amorphous indium zinc oxide with an atomic In:Zn ratio of 1:1, 90 O atoms, quenched structure 6, no defects; HSE06 on r²SCAN geometries (remark: such values missed their lab check; a learned potential made the glass); mean abs(C_Q) of O-17 over all sites 2.79 MHz; mean absolute ¹⁷O C_Q of the 15 OM3 sites (M = metal) 4.34 MHz; mean absolute ¹⁷O C_Q of the 72 OM4 sites (M = metal) 2.54 MHz; mean absolute ¹⁷O C_Q of the 3 OM5 sites (M = metal) 1.01 MHz
atomic F adsorbate on the NiSi (010) facet terminated by both Ni and Si, axes b < a < c, the most weakly bound atom of an adsorbed layer of 5.2 F atoms/nm² (3 per cell), with the others left on the surface, most stable site; rev-vdW-DF2; lowest of three vibrational eigenfrequencies with only the F atom free to move 76 cm-1; median of the three fluorine vibration frequencies in the rigid-lattice approximation 141 cm-1; ν_max(F) (highest of 3 modes, fixed host) 613 cm-1
a single Zn adatom at a close-packed step of Mo(110); r²SCAN+rVV10 (remark: the slab's magnetism may be an artefact); shortest distance to an Mo atom at the bottom of the step 2.57 Å; adatom Bader charge at the step's foot -0.16 e; absolute Hirshfeld spin magnetic moment at the base of the step 0.00 μ_B
germanium (100)-(2×1) surface passivated with one OH and one H per dimer, OH groups in a line on one side of the dimer row, reaction O-H* + ZnEt2 → O-ZnEt* + C2H6 (first ligand exchange), 1.28 nm² supercell; transition-state theory on ωB97M-V//r²SCAN+rVV10 (remark: r2SCAN+rVV10 missed its lab check on barriers); log k (base 10, s⁻¹) referenced to the adsorbed state, T = 100 °C 1.6; log k (base 10, s⁻¹) referenced to the adsorbed state, T = 200 °C 3.8; log k (base 10, s⁻¹) referenced to the adsorbed state, T = 300 °C 5.2; log k (base 10, s⁻¹) referenced to the adsorbed state, T = 400 °C 6.3
reaction Ru(cymene)(chd)* → Ru(cymene)* + chd* on Ru(0001) precovered with 7.5 O per nm², 1.59 nm² cell, chd: 1,3-cyclohexadiene, cymene: p-cymene; harmonic transition-state theory on optB88-vdW//rev-vdW-DF2 (remark: the same calculation in rev-vdW-DF2 missed its lab check on clean surfaces' barriers; the path may rise further; only an estimate, as no saddle converged; may be too fast, as any rise to the separated fragments isn't counted); decadic logarithm of the reactive sticking coefficient at 300 °C in the absence of blocking by the layer -0.6
amine-functionalized monoclinic HfO2(001) bearing 3.8 bridging NH2 and 3.8 bridging OH groups per square nanometer, O atom (bonded to Ru, and to Hf of the surface) of intact adsorbed RuO4, adsorbed at a surface density of 0.95 × 10¹⁴ per cm²; r²SCAN ΔSCF on r²SCAN+rVV10 geometries (remark: not checked against measurements; the surface is metastable, as it has a lower form); initial-state contribution to the O 1s core-level shift relative to O bonded to Ru in gas-phase RuO4 -0.36 eV
aqueous complexation reaction [Ir(H2O)6]³⁺ + C2H4NO2⁻ = [Ir(C2H4NO2)(H2O)4]²⁺ + 2 H2O, ligand, in any protonation state: glycinate; ωB97M-V/SMD//B3LYP-D4 with no outer waters (remark: this method missed its lab check; the method's mean absolute error on like measurements is 9.3 log units); base-10 logarithm of the binding constant K at 25 °C 30.5; standard reaction Gibbs energy at 25 °C -174.2 kJ mol⁻¹
ordered Hf0.5Zr0.5O2 (Pc), native O interstitial, N↑ − N↓ equivalent to 0 μB at q = +2 and 1 μB at q = +1, higher-lying local minimum at q = +2; HSE06 (remark: one charge is never the lowest (negative U); such values missed their lab check); reorganization energy in charge state +1, from the optimized geometry of charge state +2 4.27 eV